Within r2SCAN+rVV10, a surface O atom (bonded to H and 2 Zn; 1.7 Å below the adsorbate-free surface's top heavy atom) beside reacted HCOOH (split into CHO2 (on Zn) and H (on O)) on fluorinated wurtzite ZnO(10-10), with 11.9 F per nm² (0.75 nm⁻² coverage) (remark: the surface is metastable, as it has a lower form; other products may be lower) is found to have a d(O–H) of 0.97 Å, an O-Zn bond length (min) of 1.90 Å and a largest bonded O–Zn distance of 2.01 Å.

Within r2SCAN+rVV10, a surface O atom (bonded to H and 2 Al; donating an H bond to O; 2.5 Å below the adsorbate-free surface's top heavy atom) beside reacted MeSO3H (split into CH3O3S (on Al) and H (on O)) on amorphous Al₂O₃ surface with OH at an areal density of 7.2 nm⁻² (0.90 nm⁻² coverage) (remark: one small patch, and a learned potential made the glass; the surface is metastable, as it has a lower form; other products may be lower) is found to have a d(O–H) of 1.02 Å, an O-Al bond length (min) of 1.80 Å, a largest bonded O–Al distance of 1.81 Å and a length of the hydrogen bond donated to oxygen, measured between H and the acceptor of 1.58 Å.

Within r2SCAN+rVV10, an O atom (bonded to H and C, and to Hf of the surface) of intact adsorbed HCOOH on clean monoclinic HfO₂(1̄11) slab (0.76 nm⁻² coverage) (remark: at best metastable, as a reacted form is lower) is found to have a d(O–H) of 0.96 Å, a d(O–C) of 1.53 Å, a d(O–Hf_surf) of 2.28 Å and a height along the surface normal, measured from the adsorbate-free slab's topmost heavy atom of 1.2 Å.

Within r2SCAN+rVV10, an O atom (bonded to H and C, and to Zr of the surface; donating an H bond to O) of intact adsorbed iPrOH on OH-terminated m-ZrO₂(1̄11) (4.5 bridging OH nm⁻²) (0.75 nm⁻² coverage) (remark: a bond of the surface opens) is found to have a d(O–H) of 1.05 Å, a d(O–C) of 1.44 Å, a d(O–Zr_surf) of 2.24 Å, a length of the hydrogen bond donated to oxygen, measured between H and the acceptor of 1.46 Å and a height along the surface normal, measured from the adsorbate-free slab's topmost heavy atom of 0.5 Å.